Q: What does HSE06 on r2SCAN geometries give for an O atom (bonded to 2 In and 1 Ga at 1.85 to 2.14 Å) in a-InGaZnO4 at a low density of 5.24 g/cm³ (defect-free, quenched sample 4) (remark: such values missed their lab check; a learned potential made the glass; the sign means little, as η is near 1)?
A: The ¹⁷O QCC (C_Q) is -3.50 MHz.